MoGaO3 (space group C2/m)
functional: r2SCAN+U+rVV10
volumetric mass density: 5.96 g/cm3
energy above the convex hull of competing phases: 1 meV/atom

Os4Na3O12 (space group R-3m)
functional: r2SCAN meta-GGA
volumetric mass density: 6.53 g/cm3
energy above the convex hull of competing phases: 37 meV/atom
cohesive energy (E_coh): 5.00 eV per atom
N(E_F): 0.35 per eV per atom

lithium hexafluorostannate (Li2SnF6) (space group P42/mnm)
functional: DFT (PBE)
volumetric mass density: 3.80 g/cm3
energy above the convex hull of competing phases: -113 meV/atom
cohesive energy (E_coh): 4.22 eV per atom

InPt2Sr2H2 (space group C2/c), spin-unpolarized
functional: r2SCAN meta-GGA
volumetric mass density: 8.46 g/cm3
cohesive energy (E_coh): 3.82 eV per atom
N(E_F): 0.40 per eV per atom

I2O5 (space group P-1)
functional: r2SCAN+D3
volumetric mass density: 5.21 g/cm3
measured: I2O5 (P21/c): density 4.98 g/cm³ (298 K)

PdIr4Ta5 (space group P4/mmm)
functional: r2SCAN meta-GGA
volumetric mass density: 18.64 g/cm3
cohesive energy (E_coh): 7.82 eV per atom
N(E_F): 0.64 per eV per atom

MoKO3 (space group Pm-3m)
functional: rev-vdW-DF2
volumetric mass density: 5.02 g/cm3
N(E_F): 0.222 per eV per atom

NiZrHf (space group Pnma)
functional: r2SCAN meta-GGA
volumetric mass density: 9.73 g/cm3
energy above the convex hull of competing phases: 34 meV/atom
cohesive energy (E_coh): 5.87 eV per atom
N(E_F): 0.70 per eV per atom

gadolinium orthovanadate (GdVO4) (space group P3121)
functional: r2SCAN meta-GGA
volumetric mass density: 4.68 g/cm3
energy above the convex hull of competing phases: 123 meV/atom
cohesive energy (E_coh): 6.47 eV per atom
measured: GdVO4 (zircon, I41/amd): density 5.48 g/cm³ (single crystal)

V2B2O5 (space group P-1)
functional: r2SCAN+U
volumetric mass density: 3.72 g/cm3

NbNaKOF5 (space group Pna21)
functional: r2SCAN meta-GGA
volumetric mass density: 3.12 g/cm3
energy above the convex hull of competing phases: 4 meV/atom
cohesive energy (E_coh): 4.97 eV per atom

Ti3AlC2 (space group P63/mmc)
functional: r2SCAN meta-GGA
volumetric mass density: 4.25 g/cm3
energy above the convex hull of competing phases: -15 meV/atom
cohesive energy (E_coh): 6.36 eV per atom
N(E_F): 0.28 per eV per atom
measured: density 4.2 g/cm³ (312 MAX phase)